Computed values

r2SCAN on HSE06 geometries run on m-hafnium oxide, O_i, charge +1, spin 1/2, about C1 symmetry, nucleus: O with 3 Hf at 2.07 to 2.13 Å and 1 O at 2.20 Å, 2.2 Å from the atom with the most spin (remark: in a test radical the isotropic part was over 25% off the all-electron value) finished: isotropic hyperfine interaction with the oxygen-17 nucleus = -41.6 MHz, anisotropic part b of the ¹⁷O hyperfine interaction (A∥ = a_iso + 2b) = -35.1 MHz
r2SCAN on HSE06 geometries run on low quartz (silica), (Vac_Si–P_Si) defect complex, charge 0, spin 1/2, about C1 symmetry, nucleus: O with 1 O at 1.33 Å and 1 Si at 1.69 Å, part of the defect, 1.33 Å from the atom with the most spin (remark: in a test radical the isotropic part was over 25% off the all-electron value) finished: isotropic hyperfine interaction with the oxygen-17 nucleus = -39.5 MHz, anisotropic part b of the ¹⁷O hyperfine interaction (A∥ = a_iso + 2b) = -50.2 MHz